Crystal	Space group	Case	Method	Remark	Result
Rb₂PbCl₆	P3̄m1	-	HISS+SOC	without LO-TO splitting	highest optical phonon frequency at Γ 297 cm^-1
GaSc₂In₂N₅	C2/m	-	r²SCAN	-	Ga-site bond length averaged over the 6 nearest neighbours 2.200 Å
SrMn₂Bi₂	I4/mmm	at 0.5 gigapascals	SevenNet-0 (machine-learned potential)	doubtful: it relaxed to a cell whose proportions differ from the given one's by over 8%	average volume per atom 25.9 Å³ per atom
SnGe₂	Pnnm	-	HSE	-	calculated band gap 0.00 eV
HfSi₂	Cmcm	keeping the NbSi₂ lattice	GGA-PBEsol	without LO-TO splitting	highest optical phonon frequency at Γ 494 cm^-1
Co₂C	Pnnm	(001) biaxial strain, ε = -1.5%	DFT-LDA	-	density of states N(E) averaged over approximately E_F ± 0.2 eV 0.899 states/eV per atom
HfTi₂N	Cmmm	-	HSE	-	calculated band gap 0.00 eV
NbV₃Ni₈	Immm	(001) biaxial strain, ε = +1%	CHGNet 0.3.0 (machine-learned potential)	-	average volume per atom 12.1 Å³ per atom
KMg₄Sb₃	P4/mmm	-	AM05	-	reciprocal of the direction-averaged inverse hole effective mass 0.449 mₑ; Voigt–Reuss–Hill shear modulus 8.32 GPa; VRH-averaged elastic modulus E 22.30 GPa; c11 61.09 GPa; c12 10.80 GPa
CdGa₂Te₂Se₂	C2	-	HISS+SOC	-	calculated band gap 2.07 eV
RhTaO4	I41md	-	PET-MAD-S 1.6 (machine-learned potential)	-	average volume per atom 11.2 Å³ per atom
NaAgC₂	P4/mmm	-	GGA-PBEsol	-	reciprocal of the direction-averaged inverse hole effective mass 0.877 mₑ; Voigt–Reuss–Hill shear modulus 20.73 GPa; VRH-averaged elastic modulus E 53.42 GPa; c11 40.21 GPa; c12 13.91 GPa
Fr2CuAgO4	Amm2	-	r²SCAN	-	average volume per atom 24.3 Å³ per atom
NbTaW₂Si₂	Fmm2	-	r2SCAN+SOC	-	density of states N(E) averaged over approximately E_F ± 0.2 eV 0.693 states/eV per atom
rock-salt HfC	-	ε = +1.5% along [110], all other strain components zero	r²SCAN	-	average nearest-neighbour interatomic distance 2.320 Å; minimum first-shell coordination distance d_min of Hf 2.320 Å; maximum first-shell bond length around hafnium 2.338 Å
In₂Al₅P₄As₃	R3m	-	MACE-MPA-0 (machine-learned potential)	-	K_0 80 GPa
Na₂ScF₅	Immm	at 6 gigapascals	r²SCAN	-	calculated band gap 7.04 eV
CaCo₂O₆	P3̄1m	keeping the CaIr₂O₆ lattice	GGA-PBEsol	-	average nearest-neighbour interatomic distance 1.956 Å; Co-site bond length averaged over the 6 nearest neighbours 1.891 Å
CaAu2GaGe	I4mm	-	r²SCAN	-	bulk resistivity × MFP, c direction 12.56 10⁻¹⁶ Ω m²
InGaS₃	Cmc2₁	-	rVV10	-	lowest zone-centre optic mode frequency (negative when imaginary) 39.53 cm^-1
ordered PbSi₀.₅Ge₁.₅	P3m1	-	PET-MAD-S 1.6 (machine-learned potential)	-	average volume per atom 28.4 Å³ per atom
Al₃NPAs	Imm2	-1% uniaxial deformation along [010]	r²SCAN	-	maximum first-shell bond length around nitrogen 2.028 Å; strain averaged over the two transverse directions 0.301 %
NbPt₃	P4/mmm	-	HSEsol	-	calculated band gap 0.00 eV
Sr₅CaSn₂O₂	I4/mmm	-	MACE-MPA-0 (machine-learned potential)	-	K_0 47 GPa